We ran r2SCAN meta-GGA on an In atom (bonded to 6 O; to 5 O without the defect; 3.76 Å from the defect) at interstitial H (charge -1; as H on metal; nearest metals Zn at 1.8 Å, In at 1.9 Å, In at 2.9 Å, In at 3.3 Å and In at 3.4 Å) in amorphous 10:1:1 indium-gallium-zinc oxide (remark: such values missed their lab check, which had only other elements; a learned potential made the glass; the structure isn't a minimum in HSE06; usually not the lowest form at this charge) and found that its quadrupole coupling C_Q of ¹¹⁵In is 172 MHz and its field-gradient asymmetry η is 0.89. We ran r2SCAN meta-GGA on an In atom (bonded to 5 O at 2.06 to 2.28 Å) in amorphous In-Zn-O with In:Zn = 2:1 (defect-free, quenched sample 4) (remark: such values missed their lab check, which had only other elements; a learned potential made the glass; the sign means little, as η is near 1) and found that its quadrupole coupling C_Q of ¹¹⁵In is -196 MHz and its field-gradient asymmetry η is 0.99. When an In atom (bonded to 5 O and 1 H; to 5 O without the defect; 1.87 Å from the defect) at an O vacancy holding one H (charge +1; as H on metal; the missing O was bonded to 1 In and 2 Zn; nearest metals Zn at 1.9 Å, In at 1.9 Å, Zn at 1.9 Å, Ga at 3.5 Å and Ga at 3.7 Å) in amorphous 1:2:1 indium-gallium-zinc oxide is calculated with HSE06 on r2SCAN geometries (remark: such values missed their lab check, which had only other elements; a learned potential made the glass; includes a lasting rearrangement of the glass; the sign means little, as η is near 1), the quadrupole coupling C_Q of ¹¹⁵In is 145 MHz. We ran LAK on r2SCAN geometries on an In atom (bonded to 6 O; 3.45 Å from the defect) at an O vacancy holding one H (charge +1; as H on metal; the missing O was bonded to 3 In and 1 Zn; nearest metals In at 2.0 Å, Zn at 2.3 Å, In at 2.4 Å, In at 2.5 Å and Zn at 2.8 Å) in amorphous 2:1:3 indium-gallium-zinc oxide (remark: such values missed their lab check, which had only other elements; a learned potential made the glass) and found that its quadrupole coupling C_Q of ¹¹⁵In is -225 MHz. When an In atom (bonded to 6 O at 2.08 to 2.59 Å) in amorphous In-Zn oxide (In:Zn = 1:2) (defect-free, quenched sample 4) is calculated with r2SCAN meta-GGA (remark: such values missed their lab check, which had only other elements; a learned potential made the glass), the quadrupole coupling C_Q of ¹¹⁵In is -294 MHz and the field-gradient asymmetry η is 0.76. When an In atom (bonded to 6 O; 3.80 Å from the defect) at interstitial H (charge -1; as H on metal; nearest metals Zn at 1.6 Å, In at 1.9 Å, Zn at 2.2 Å, In at 3.2 Å and In at 3.2 Å) in amorphous In-Zn-O with In:Zn = 1:1 is calculated with HSE06 on r2SCAN geometries (remark: such values missed their lab check, which had only other elements; a learned potential made the glass; usually not the lowest form at this charge), the quadrupole coupling C_Q of ¹¹⁵In is -75 MHz. We ran LAK on r2SCAN geometries on an In atom (bonded to 5 O; 3.84 Å from the defect) at an O vacancy (charge +2; the missing O was bonded to 3 Ga; nearest metals Ga at 1.7 Å, Ga at 2.1 Å, Ga at 2.2 Å, Ga at 2.5 Å and Ga at 3.3 Å) in amorphous In-Ga-O with In:Ga = 1:5 (remark: such values missed their lab check, which had only other elements; a learned potential made the glass) and found that its quadrupole coupling C_Q of ¹¹⁵In is -262 MHz. When an In atom (bonded to 5 O; 3.31 Å from the defect) at interstitial H (charge +1; as a hydroxyl; nearest metals In at 2.6 Å, In at 2.8 Å, In at 2.9 Å, In at 2.9 Å and In at 3.1 Å) in amorphous In-Zn-O with In:Zn = 5:1 is calculated with LAK on r2SCAN geometries (remark: such values missed their lab check, which had only other elements; a learned potential made the glass), the quadrupole coupling C_Q of ¹¹⁵In is 99 MHz. When an In atom (neighbours O at 2.04, 2.06, 2.18, 2.19 and 2.22 Å; nearest metal Zn at 3.12 Å; 2.68 Å from the defect) at interstitial H (charge +1; as a hydroxyl; nearest metals Zn at 2.5 Å, In at 2.7 Å, Zn at 2.7 Å, In at 2.8 Å and In at 3.5 Å) in amorphous 2:1:2 indium-gallium-zinc oxide is calculated with LAK on r2SCAN geometries (remark: such values missed their lab check, which had only other elements; a learned potential made the glass; includes a lasting rearrangement of the glass), the quadrupole coupling C_Q of ¹¹⁵In is -221 MHz and the field-gradient asymmetry η is 0.27. When an In atom (bonded to 4 O; 2.97 Å from the defect) at an O vacancy (charge +2; the missing O was bonded to 4 In; nearest metals In at 2.3 Å, In at 2.4 Å, In at 2.5 Å, In at 2.8 Å and In at 3.0 Å) in amorphous In-Ga-O with In:Ga = 2:1 is calculated with HSE06 on r2SCAN geometries (remark: such values missed their lab check, which had only other elements; a learned potential made the glass), the quadrupole coupling C_Q of ¹¹⁵In is 263 MHz. When an In atom (bonded to 5 O; 2.16 Å from the defect) at an O vacancy with one H 2.5 Å away (charge -1; as H on metal; the missing O was bonded to 3 In; the metals nearest to the vacant site are In at 1.9 Å, In at 2.2 Å, In at 2.4 Å, In at 2.5 Å and Ga at 3.6 Å) in amorphous 5:1:6 indium-gallium-zinc oxide is calculated with LAK on r2SCAN geometries (remark: such values missed their lab check, which had only other elements; a learned potential made the glass; it may ionize in a larger cell; metals trap two of the electrons, and in HSE06 such forms are almost never as stable as charge +1; includes a lasting rearrangement of the glass), the quadrupole coupling C_Q of ¹¹⁵In is -202 MHz. We ran HSE06 on r2SCAN geometries on an In atom (bonded to 5 O at 2.06 to 2.34 Å) in amorphous In-Ga-O with In:Ga = 1:2 (defect-free, quenched sample 5) (remark: such values missed their lab check, which had only other elements; a learned potential made the glass) and found that its quadrupole coupling C_Q of ¹¹⁵In is -166 MHz. We ran r2SCAN meta-GGA on an In atom (with a share of the trapped electrons; neighbours O at 2.10, 2.13, 2.26 and 2.47 Å; nearest metal In at 2.75 Å; 2.95 Å from the defect) at interstitial H (charge -1; as a hydroxyl; nearest metals Zn at 2.3 Å, Zn at 2.4 Å, In at 3.0 Å, Ga at 3.0 Å and In at 3.0 Å) in melt-quenched amorphous InGaZnO4 (quench rate 270 K/ps) (remark: such values missed their lab check, which had only other elements; a learned potential made the glass; metals trap two of the electrons, and in HSE06 such forms are almost never as stable as charge +1) and found that its quadrupole coupling C_Q of ¹¹⁵In is -352 MHz and its field-gradient asymmetry η is 0.65. When an In atom (bonded to 6 O; to 7 O without the defect; 2.60 Å from the defect) at an O vacancy holding two H (charge +2; as one H on metal and a hydroxyl; the missing O was bonded to 3 In and 1 Zn; nearest metals In at 2.1 Å, In at 2.3 Å, Zn at 2.3 Å, In at 2.6 Å and Ga at 3.3 Å) in amorphous In-Ga-Zn oxide (In:Ga:Zn = 4:1:1) is calculated with LAK on r2SCAN geometries (remark: such values missed their lab check, which had only other elements; a learned potential made the glass), the quadrupole coupling C_Q of ¹¹⁵In is -228 MHz. We ran r2SCAN meta-GGA on an In atom (bonded to 6 O; 3.25 Å from the defect) at an O vacancy with one H 2.8 Å away (charge -1; as H on metal; the missing O was bonded to 3 In; the metals nearest to the vacant site are In at 1.6 Å, In at 1.8 Å, In at 2.3 Å, In at 3.2 Å and Ga at 3.6 Å) in amorphous 3:1:1 indium-gallium-zinc oxide (remark: such values missed their lab check, which had only other elements; a learned potential made the glass; it may ionize in a larger cell; metals trap two of the electrons, and in HSE06 such forms are almost never as stable as charge +1) and found that its quadrupole coupling C_Q of ¹¹⁵In is 185 MHz and its field-gradient asymmetry η is 0.56. We ran LAK on r2SCAN geometries on an In atom (bonded to 5 O; 2.87 Å from the defect) at interstitial H (charge +1; as a hydroxyl; nearest metals In at 2.6 Å, In at 2.7 Å, In at 2.8 Å, In at 2.9 Å and In at 2.9 Å) in amorphous form of In2O3 (remark: such values missed their lab check, which had only other elements; a learned potential made the glass) and found that its quadrupole coupling C_Q of ¹¹⁵In is 342 MHz.